First-principles data

Compound; Case; Method; Seebeck coefficient (1e+18 cm⁻³ doping, 600 K) [uV/K]; Seebeck coefficient (1e+19 cm⁻³ doping, 600 K) [uV/K]; Seebeck coefficient (1e+20 cm⁻³ doping, 600 K) [uV/K]; Seebeck coefficient (1e+21 cm⁻³ doping, 600 K) [uV/K]
scheelite-type YVO4; p-type conduction; HSE06 + spin-orbit coupling; 815; 617; 419; 226